First-principles data

a P4mm PbTiO3(001) ferroelectric capacitor with SrO-terminated SrRuO3(001) top and bottom electrodes in short circuit (9 cation planes thick, ending in TiO2, cubic perovskite SrRuO3 strained to fit the film, abrupt single-domain model, polarity named as it started) was studied in r2SCAN+rVV10 (remark: not checked against measurements; the film is so thin that its interfaces distort its middle; the film lost most of its polarization as it relaxed; sensitive to spin), where its electric displacement D at the film center equals 1.0 μC cm⁻².

a P4mm BaTiO3(001) ferroelectric capacitor with RuO2-terminated SrRuO3(001) top and bottom electrodes in short circuit (17 cation planes thick, ending in BaO, cubic perovskite SrRuO3 strained to fit the film, abrupt single-domain model, with Sr in place of all the outermost cations at its top interface, polarized toward the top interface) was studied in r2SCAN+rVV10 (remark: not checked against measurements; sensitive to spin), where its electric displacement D at the film center equals 20.4 μC cm⁻².